DFT results

LaInAs2 (P3m1, no. 156) by r²SCAN+rVV10 -> volume 29.4 Å³ per atom